First-principles data

Compound & Symmetry & Theory & Remark & Result \\
\hline
Ca$_3$N$_3$Ru & Cmcm & r²SCAN & - & 11 component of the elastic stiffness tensor in Voigt notation 192 GPa; 12 component of the elastic stiffness tensor in Voigt notation 63.7 GPa; 13 component of the elastic stiffness tensor in Voigt notation 46.9 GPa; 22 component of the elastic stiffness tensor in Voigt notation 159 GPa; 23 component of the elastic stiffness tensor in Voigt notation 39.6 GPa; 33 component of the elastic stiffness tensor in Voigt notation 212 GPa \\
CNi$_2$Ta$_4$ & Fd$\bar{3}$m & r²SCAN & - & mean Bader atomic volume of tantalum 14.7 Å^3; mean Bader atomic volume of nickel 14.1 Å^3; mean Bader atomic volume of carbon 11.0 Å^3 \\
Cu$_2$S$_2$SiTe$_2$Zn & Fmm2 & HSE06 & - & calculated energy gap 0.96 eV \\
BrCl$_4$U & P$\bar{1}$ & r²SCAN+rVV10 & - & U-projected spin moment magnitude from a calculation with spin-orbit coupling 0.99 Bohr magnetons \\
CoPdSi & P4/nmm & r²SCAN & - & crystallographic density D$_x$ 8.55 g cm⁻³ \\
Ag$_3$Au$_4$Pd$_2$ & C2/m & r²SCAN & metallic, and in good metals electrons carry most of the heat & ratio of bulk modulus to shear modulus 4.06; speed of longitudinal sound waves 3.60 km/s; transverse elastic wave velocity v$_t$ 1.55 km/s; average sound velocity 1.75 km/s; T$_D$ 204 K; κ$_{min}$ 0.57 W/m-K \\
Ni$_2$Zn$_3$ & P4/mmm & r²SCAN & - & mean Bader atomic volume of nickel 12.1 Å^3; mean Bader atomic volume of zinc 12.0 Å^3 \\
CsRb2V3F12 & P-1 & r²SCAN+U & - & effective mass m$_n$* for electrons 7° away from [01$\bar{1}$] 47 mₑ \\